Simulation summary

[r2SCAN and r2SCAN+rVV10] Ba2SnS4 in P2_1/c: ε_inf = 4.96, ionic permittivity = 7.53, index of refraction = 2.23, birefringence magnitude = 0.041, optical reflectivity at photon energies below E_g = 0.144, electronic polarizability α_e = 27.3 Å³ per formula unit
[DFT (r2SCAN)] Mg6CrS8 in Fm-3m, calculated at 300 K: 3rd-order/2nd-order force ratio in percent for thermal displacements with classical statistics = 21, Γ_4ph as a percentage of Γ_total for heat-carrying phonons = 9, coherences' conductivity κ_C as a percentage of total lattice thermal conductivity = 17
[DFT (r2SCAN)] MgMnMo2N4 in P2/c: maximum phonon wavenumber = 770 1/cm, arithmetic mean of the phonon frequencies = 416 1/cm, Debye temperature from the mean phonon frequency = 798 K, widest phononic band gap = 0 1/cm, zero-point energy = 77.4 meV/atom, isochoric specific heat capacity (298 K) = 0.433 J/(g K)
[r2SCAN+SOC] CaB6 in Pm-3m (remark: The undoped crystal's own electrons and holes change the coefficient by 10 μV/K or more up to 10²⁰ per cm³ at 300 K, up to 10²⁰ at 600 K and up to 10²⁰ at 900 K, and the second set's often at heavier doping and lower temperature too. Those values hang on the overlap, and on giving electrons and holes the same relaxation time. r2SCAN can close a real gap. HSE06 gives these bands a gap of 0.37 eV): undoped Seebeck coefficient at room temperature = 17 uV/K, undoped Seebeck coefficient at 600 K = 18 uV/K, undoped Seebeck coefficient at 900 K = 16 uV/K
[r2SCAN+U] monoclinic MnV2O6, calculated at 600 K: phonon frequency below which 50% of the heat is carried = 134 1/cm, phonon frequency below which 90% of the heat is carried = 688 1/cm
[r2SCAN+rVV10] skippenite (Bi2TeSe2): average on-site force constant of Bi = 78 N/m, average on-site force constant of Te = 70 N/m, average on-site force constant of Se = 70 N/m
[DFT (r2SCAN)] BaSrZrO4 in I4mm: frequency of the most intense IR-active phonon = 548 1/cm, integrated intensity of the strongest infrared absorption band = 1863 km/mol, summed IR intensity ΣI_IR = 7545 km/mol, highest longitudinal-optic (LO) polar mode frequency = 688 1/cm
[DFT (r2SCAN)] Li4Al3Ge3O12I in P-43n, at 600 K: 3rd-order/2nd-order force ratio in percent for thermal displacements with classical statistics = 22, Γ_4ph as a percentage of Γ_total for heat-carrying phonons = 13, coherences' conductivity κ_C as a percentage of total lattice thermal conductivity = 21
[hybrid DFT (HSE06)] SmMgIn in P-62m, electrons: thermopower S with 1e+18 carriers/cm³ at 900 K = -21 uV/K, thermopower S with 1e+19 carriers/cm³ at 900 K = -21 uV/K, thermopower S with 1e+20 carriers/cm³ at 900 K = -24 uV/K, thermopower S with 1e+21 carriers/cm³ at 900 K = -40 uV/K
[r2SCAN+SOC] pyrite-type ZnS2, electrons: thermopower S with 1e+18 carriers/cm³ at 600 K = -695 uV/K, thermopower S with 1e+19 carriers/cm³ at 600 K = -497 uV/K, thermopower S with 1e+20 carriers/cm³ at 600 K = -302 uV/K, thermopower S with 1e+21 carriers/cm³ at 600 K = -127 uV/K
[r2SCAN+SOC] AgVF6 in C2/m, holes (remark: The undoped crystal's own electrons and holes change the coefficient by 10 μV/K or more up to 10¹⁹ per cm³ at 900 K, and the second set's often at heavier doping and lower temperature too. Those values hang on the gap, and on giving electrons and holes the same relaxation time. r2SCAN usually makes a gap too narrow. HSE06 gives these bands a gap of 2.10 eV): thermopower S with 1e+18 carriers/cm³ at 600 K = 798 uV/K, thermopower S with 1e+19 carriers/cm³ at 600 K = 602 uV/K, thermopower S with 1e+20 carriers/cm³ at 600 K = 405 uV/K, thermopower S with 1e+21 carriers/cm³ at 600 K = 215 uV/K
[DFT (r2SCAN)] RbEu3F10 in Fm-3m: root-mean-square displacement of Rb along one axis at 298 K = 0.133 angstrom, root-mean-square displacement of Eu along one axis at 298 K = 0.076 angstrom, root-mean-square displacement of F along one axis at 298 K = 0.118 angstrom
[DFT (r2SCAN)] Ca2ZnAs2 in Cmc2_1: root-mean-square displacement of Ca along one axis at 298 K = 0.106 angstrom, root-mean-square displacement of Zn along one axis at 298 K = 0.106 angstrom, root-mean-square displacement of As along one axis at 298 K = 0.093 angstrom
[DFT (r2SCAN)] CuGeF6 in P-1, calculated at 600 K: phonon thermal conductivity (κ_ph) = 2.7 W/m·K, κ_L (isotopically pure) = 2.7 W/m·K, lattice thermal conductivity including grain-boundary scattering (100 nm grains) = 2.5 W/m·K, lattice contribution to the thermal diffusivity = 0.80 mm²/s, volumetric heat capacity at constant volume = 3.34 MJ/(m³ K), heat-capacity-weighted mean anharmonic linewidth relative to frequency (%) = 6.5
[DFT (r2SCAN)] MnV2Se2S2 in C2/m: magnetic moment at the Mn site = 4.29 μ_B, magnetic moment at the V site = -1.71 μ_B, magnetic moment at the Se site = 0.11 μ_B, magnetic moment at the S site = 0.08 μ_B
[r2SCAN+SOC] Y3Au3Sb4 in I-43d (remark: The undoped crystal's own electrons and holes change the coefficient by 10 μV/K or more up to 10¹⁸ per cm³ at 600 K and up to 10¹⁹ at 900 K, and the second set's often at heavier doping and lower temperature too. Those values, of which some even have their sign reversed, hang on the gap, and on giving electrons and holes the same relaxation time. r2SCAN usually makes a gap too narrow. HSE06 gives these bands a gap of 0.86 eV): undoped Seebeck coefficient at 600 K = -420 uV/K, undoped Seebeck coefficient at 900 K = -303 uV/K